crystal; case; method; remark; C_Q (e²qQ/h) of ¹⁷O [MHz]
low-density amorphous InGaZnO4 (4.75 g/cm³); O atom (bonded to 1 In, 1 Ga and 1 Zn at 1.84 to 2.16 Å), defect-free, melt-quenched sample 3; HSE06 on r²SCAN geometries; "such values missed their lab check; a learned potential made the glass"; 4.41